* dissociation of adsorbed EtCp into cyclo[C(CH<sub>2</sub>CH<sub>3</sub>)CCHCHCH]* and H* on the Ru(10-15) surface: rev-vdW-DF2 C-H distance in the transition state (breaking bond) 1.52 Å, magnitude of the transition state's imaginary frequency (rigid slab) 824 cm-1, net Bader charge on the adsorbate in the transition state -0.64 e, zero-point correction to the forward barrier -0.20 eV